First-principles data

| compound | space group | system | theory | result | experiment |
|---|---|---|---|---|---|
| YScN2 | No. 123 | - | GGA-PBEsol | unit-cell edge length a 3.314 angstrom; cell parameter along the c axis 4.674 angstrom | - |
| ZnS | No. 160 | with -1% equibiaxial strain applied parallel to (111) | GGA-PBEsol | unit-cell edge length a 3.748 angstrom; cell parameter along the c axis 9.337 angstrom | unstrained ZnS (matraite (3R), R3m): a = 3.8, c = 9.4 Å (natural mineral, about 5 wt% Fe) |
| TiSnS2Se2 | - | 2D slab | GGA-PBE | unit-cell edge length a 3.590 angstrom; lattice parameter b 6.515 angstrom; mean nearest-neighbour distance 2.518 angstrom; separation of the outermost nuclei along the surface normal 3.018 angstrom; Se–neighbour distance averaged over the 3 closest atoms 2.681 angstrom | - |
| TiNbAl6 | C2/m | Zn substituting for Al (next to 8 Al, 1 Nb and 3 Ti), 16.7% Zn | GGA-PBEsol | unit-cell edge length a 9.418 angstrom; lattice parameter b 3.776 angstrom; cell parameter along the c axis 7.596 angstrom; mean dopant-site bond length (CN = 12) 2.792 angstrom; volume change per atom -1.016 % | - |
| Ta6NbC7 | No. 71 | Hf incorporated on the Ta sublattice (Hf_Ta) (site 3 of 3), 16.7% Hf doping | r²SCAN | unit-cell edge length a 3.172 angstrom; lattice parameter b 4.491 angstrom; cell parameter along the c axis 22.20 angstrom; mean dopant-site bond length (CN = 6) 2.268 angstrom; volume change per atom 1.535 % | - |
| W7Mo | P-4m2 | - | GGA-PBEsol | unit-cell edge length a 5.040 angstrom; cell parameter along the c axis 5.017 angstrom | - |
| KAuS | No. 63 | Bi incorporated on the S sublattice (Bi_S), 1/8 substitution | r²SCAN | unit-cell edge length a 6.390 angstrom; lattice parameter b 7.937 angstrom; cell parameter along the c axis 6.790 angstrom; mean dopant-site bond length (CN = 2) 2.655 angstrom; volume change per atom 4.064 % | - |
| fluorite-type MgF2 | No. 225 | - | r²SCAN | unit-cell edge length a 4.904 angstrom; ρ_calc 3.509 g/cm^3; mean nearest-neighbour distance 2.123 angstrom; Mg–neighbour distance averaged over the 8 closest atoms 2.123 angstrom | MgF2 (P42/mnm): density 3.18 g/cm³ (Irtran-1) |